DFT results

At the DFT-r2SCAN level, Fe3PtAs4 (No. 6) shows a nearest neighbours (Fe–As) of 2.35 Å and a nearest neighbours (Pt–As) of 2.51 Å.